We ran DFT-r2SCAN on BiScS3 [P21/m, No. 11] and found that its D_calc is 4.506 g/cc, its mean distance to the closest neighbouring atom is 2.604 Å, its unit-cell parameter a is 6.463 Å, its b is 3.829 Å, its lattice constant c is 10.49 Å and its interaxial angle β in the conventional cell is 96.54 °.

When RuNiIr [I4mm, No. 107] is calculated with DFT-r2SCAN, the D_calc is 15.17 g/cc, the mean distance to the closest neighbouring atom is 2.589 Å, the unit-cell parameter a is 2.675 Å, the lattice constant c is 10.76 Å and the average of the 12 shortest interatomic distances from the Ir site is 2.640 Å.

We ran DFT-r2SCAN on ordered Mg0.75Zn0.25S [P-43m, No. 215] and found that its D_calc is 2.528 g/cc, its mean distance to the closest neighbouring atom is 2.392 Å, its unit-cell parameter a is 5.595 Å and its average of the 4 shortest interatomic distances from the S site is 2.423 Å.

When VNi2 [Cmcm, No. 63] is calculated with DFT-PBEsol, the D_calc is 8.407 g/cc, the mean distance to the closest neighbouring atom is 2.415 Å, the unit-cell parameter a is 7.495 Å, the b is 4.326 Å, the lattice constant c is 4.102 Å and the average of the 12 shortest interatomic distances from the Ni site is 2.499 Å.

We ran DFT-r2SCAN on Ca2AgPt3 [R-3m, No. 166] and found that its D_calc is 11.12 g/cc, its mean distance to the closest neighbouring atom is 2.879 Å, its unit-cell parameter a is 5.484 Å, its lattice constant c is 13.30 Å and its average of the 6 shortest interatomic distances from the Ag site is 2.724 Å.

We ran DFT-r2SCAN on TiIrCo2 [P4/mmm, No. 123] and found that its D_calc is 12.13 g/cc, its mean distance to the closest neighbouring atom is 2.585 Å, its unit-cell parameter a is 3.656 Å, its lattice constant c is 3.664 Å and its average of the 12 shortest interatomic distances from the Co site is 2.587 Å.

Measurements on unstrained Ti3InN (cubic, Pm-3m) find a density of 6.15 g/cm³ (X-ray density). We ran DFT-r2SCAN on inverse perovskite Ti3InN (+1.5% uniaxial deformation along [001]) and found that its D_calc is 6.206 g/cc, its mean distance to the closest neighbouring atom is 2.254 Å, its shortest In–neighbor distance in the first coordination shell is 2.931 Å, its d_max from In to its first coordination shell is 2.966 Å and its average Poisson strain is -0.868 %.

When Zr3Ta3SiAs2 [P-62m, No. 189] is calculated with DFT-r2SCAN, the D_calc is 10.20 g/cc, the mean distance to the closest neighbouring atom is 2.688 Å, the unit-cell parameter a is 7.127 Å, the lattice constant c is 3.680 Å and the average of the 12 shortest interatomic distances from the Ta site is 2.945 Å.

We ran DFT-HSE06 on MgZn3Te4 [R3m] and found that its D_calc is 5.031 g/cc, its mean distance to the closest neighbouring atom is 2.675 Å, its unit-cell parameter a is 4.394 Å, its lattice constant c is 43.29 Å and its average of the 4 shortest interatomic distances from the Mg site is 2.758 Å.

We ran DFT-r2SCAN on FrLuTe2 [P63/mmc, No. 194] and found that its D_calc is 6.921 g/cc, its mean distance to the closest neighbouring atom is 3.265 Å, its unit-cell parameter a is 4.471 Å, its lattice constant c is 18.11 Å and its average of the 3 shortest interatomic distances from the Te site is 3.065 Å.

When YAgAs [P63/mmc, No. 194] is calculated with DFT-r2SCAN, the D_calc is 7.146 g/cc, the mean distance to the closest neighbouring atom is 2.760 Å, the unit-cell parameter a is 4.433 Å, the lattice constant c is 7.420 Å and the average of the 3 shortest interatomic distances from the Ag site is 2.559 Å.

We ran DFT-r2SCAN on GaAl5N5As [Cm, No. 8] and found that its D_calc is 3.996 g/cc, its mean distance to the closest neighbouring atom is 1.944 Å, its unit-cell parameter a is 13.89 Å, its b is 3.260 Å, its lattice constant c is 6.594 Å and its interaxial angle β in the conventional cell is 103.3 °.

We ran DFT-PBEsol on W3Ge4 [I4/mmm, No. 139] and found that its D_calc is 13.35 g/cc, its mean distance to the closest neighbouring atom is 2.639 Å, its unit-cell parameter a is 3.264 Å, its lattice constant c is 19.66 Å and its Ge-site bond distance averaged over the first neighbor shell is 2.808 Å.

Experimentally, YCu2In (Fm-3m) has a = 6.601 Å (MnCu2Al type). When Heusler YCu2In [Fm-3m, No. 225] is calculated with DFT-PBEsol, the D_calc is 7.857 g/cc, the mean distance to the closest neighbouring atom is 2.832 Å, the unit-cell parameter a is 6.539 Å and the average of the 8 shortest interatomic distances from the Y site is 2.832 Å.

When Ti2CrN [R-3m] is calculated with DFT-r2SCAN, the D_calc is 5.271 g/cc, the mean distance to the closest neighbouring atom is 2.258 Å, the unit-cell parameter a is 2.926 Å, the lattice constant c is 20.62 Å and the average of the 3 shortest interatomic distances from the Ti site is 2.080 Å.

When HfAuGa [F-43m, No. 216] (ε_biax = +2% in the (001) plane) is calculated with DFT-r2SCAN, the D_calc is 12.12 g/cc, the mean distance to the closest neighbouring atom is 2.707 Å, the shortest Hf–neighbor distance in the first coordination shell is 2.707 Å, the d_max from Hf to its first coordination shell is 2.707 Å and the lattice strain perpendicular to the (001) planes is -2.236 %.